loss of one N atom from adsorbed N₂O to the Ru(0001) surface, leaving NO* and N*, at a CH₂CHCH₂ precoverage of 2.9 per nm², surface cell area 1.02 nm² by r2SCAN+rVV10//rev-vdW-DF2 (remark: the same calculation in rev-vdW-DF2 missed its lab check on clean surfaces' barriers; the clean surface's value is doubtful) → energy of the transition state less that on the clean surface, both relative to the gas -0.23 eV
reaction Ir(EtCp)(cod)* → Ir(cyclo[C(CHCH3)CHCHCHCH])(cod)* + H* on Ir(211) precovered with 7.7 O per nm², 1.82 nm² cell, cod: 1,5-cyclooctadiene by optB88-vdW//rev-vdW-DF2 (remark: the same calculation in rev-vdW-DF2 missed its lab check on clean surfaces' barriers; the clean surface was searched harder than the layer; it binds differently on the clean surface) → energy of the transition state less that on the clean surface, both relative to the gas 2.04 eV
the reaction MoH2Cp2* → MoHCp2* + H* on Mo(110) precovered with 4.6 NH per nm², 1.75 nm² cell by optB88-vdW//rev-vdW-DF2 (remark: the same calculation in rev-vdW-DF2 missed its lab check on clean surfaces' barriers) → energy of the transition state less that on the clean surface, both relative to the gas 0.59 eV
the reaction Rh(CH2CHCH2)3* → Rh(CH2CHCH2)2(CH2CHCH)* + H* on Rh(111) precovered with 12.7 H per nm², 1.57 nm² cell by optB88-vdW//rev-vdW-DF2 (remark: the same calculation in rev-vdW-DF2 missed its lab check on clean surfaces' barriers; the clean surface was searched harder than the layer; it binds differently on the clean surface) → energy of the transition state less that on the clean surface, both relative to the gas 0.03 eV